First-principles data

[DFT-r2SCAN] intergranular diffusion of tantalum along the Σ3(111)[11̄0] symmetrical tilt boundary of bcc molybdenum (remark: this method missed its lab check): substitutional tantalum energy relative to the most stable tantalum state there = 0.00 eV, excess energy of the Ta_Mo–V_Mo defect complex over the most favorable Ta state there = 0.90 eV, Ta interstitial(cy) energy relative to the Ta ground-state configuration there = 0.92 eV
[RPBE] Ta hopping along the Rh/TiN coincidence interface (Rh(111) ∥ TiN(111), Ti-terminated), 16:13 surface unit cells, twist angle 13.9°, in-plane strain in TiN of -0.4% and -0.4% (remark: the same calculation in r2SCAN missed its lab check; an idealized interface): substitutional tantalum energy relative to the most stable tantalum state there = 0.00 eV